Within PET-OMat-S (machine-learned potential), Ca₂ZnPtN (No. 123) is found to have a stiffness matrix element C44 of 38.30 GPa, a Hill-averaged Poisson ratio of 0.273, a polycrystalline longitudinal elastic wave velocity vl of 4.418 km s⁻¹, a transverse elastic wave velocity in the polycrystal of 2.468 km s⁻¹ and a Debye temperature (elastic) of 308.6 K. BaNiZnCl₆ (No. 149) was studied in HSE06 hybrid DFT, where its stiffness matrix element C44 equals 16.45 GPa, its maximum local spin moment equals 1.710 μ_B, its Hill-averaged Poisson ratio equals 0.333, its polycrystalline longitudinal elastic wave velocity vl equals 4.047 km s⁻¹, its transverse elastic wave velocity in the polycrystal equals 2.025 km s⁻¹ and its Debye temperature (elastic) equals 227.3 K. YRhCuZn (No. 216) was studied in HSE06 hybrid DFT, where its stiffness matrix element C44 equals 4.24 GPa, its Hill-averaged Poisson ratio equals 0.480, its polycrystalline longitudinal elastic wave velocity vl equals 3.737 km s⁻¹, its transverse elastic wave velocity in the polycrystal equals 0.732 km s⁻¹ and its Debye temperature (elastic) equals 97.02 K. Within PET-OMAD-S+D3(BJ) (machine-learned potential), Ag₄TiTe₄ (No. 121) is found to have a stiffness matrix element C44 of 6.15 GPa, a Hill-averaged Poisson ratio of 0.421, a polycrystalline longitudinal elastic wave velocity vl of 3.162 km s⁻¹, a transverse elastic wave velocity in the polycrystal of 1.168 km s⁻¹ and a Debye temperature (elastic) of 131.6 K. KFeO₆Cl (No. 149) was studied in DFT (PBEsol), where its stiffness matrix element C44 equals 15.94 GPa, its maximum local spin moment equals 1.568 μ_B, its Hill-averaged Poisson ratio equals 0.285, its polycrystalline longitudinal elastic wave velocity vl equals 5.908 km s⁻¹, its transverse elastic wave velocity in the polycrystal equals 3.242 km s⁻¹ and its Debye temperature (elastic) equals 461.0 K. ScZrNi₂ (No. 225) was studied in r2SCAN meta-GGA, where its stiffness matrix element C44 equals 45.26 GPa, its Hill-averaged Poisson ratio equals 0.344, its polycrystalline longitudinal elastic wave velocity vl equals 5.425 km s⁻¹, its transverse elastic wave velocity in the polycrystal equals 2.643 km s⁻¹ and its Debye temperature (elastic) equals 350.9 K. Within PET-OMAD-S (machine-learned potential), Y2LiSn (P4/mmm) is found to have a stiffness matrix element C44 of 45.83 GPa, a Hill-averaged Poisson ratio of 0.248, a polycrystalline longitudinal elastic wave velocity vl of 4.146 km s⁻¹, a transverse elastic wave velocity in the polycrystal of 2.401 km s⁻¹ and a Debye temperature (elastic) of 273.5 K. Within PET-MAD-S 1.6 (machine-learned potential), Ti₆Si₂C (No. 123) is found to have a stiffness matrix element C44 of 74.72 GPa, a Hill-averaged Poisson ratio of 0.292, a polycrystalline longitudinal elastic wave velocity vl of 7.056 km s⁻¹, a transverse elastic wave velocity in the polycrystal of 3.822 km s⁻¹ and a Debye temperature (elastic) of 519.7 K.